Simulation summary

crystal; method; binding energy [eV]; common logarithm of the drift in threshold voltage in mV; log10 gate leakage (A/cm^2); log10 of the random telegraph noise in µV
threefold-coordinated F in 2.1 nm HfO2 on 1.6 nm SiO2 with a +0.25 V dipole; VASP (PBEsol, Makov-Payne); 0.000; -0.636; -4.65; 1.86